Computed values

| formula | space group | case | theory | remark | ionization potential [eV] |
|---|---|---|---|---|---|
| TlCsF2 | C2/m, No. 12 | (001) facet, 5.4 Å film | DFT (LDA) | - | 5.55 |
| Sn2GeSi | I-42d, No. 122 | (110) facet, 6.4 Å film, hydrogen-capped | PBEsol+D3(BJ) | - | 4.63 |
| In4PAs3 | Pmn2_1, No. 31 | (100) facet, 10.7 Å film | HISS | - | 5.57 |
| Mo2SSe2Te | C2/m, No. 12 | atomically thin sheet, 1 layer | r2SCAN+D3(BJ) | doubtful | 5.10 |
| Cs4KH5 | R-3m | (11-20) surface, 6.5 Å film | N12-SX | - | 3.27 |
| CsH2N | - | film with its surfaces parallel to the (110) planes, about 10 Å thick (on the ordered crystal's own axes) | hybrid DFT (HSE06) | - | 3.55 |
| InSc2N3 | Cmcm, No. 63 | (001) facet, 4.5 Å film | r2SCAN+D3(BJ)-ATM | - | 4.21 |
| Cd2SnSiAs4 | I-4 | (100) surface, 14.9 Å film | mBEEF | - | 5.08 |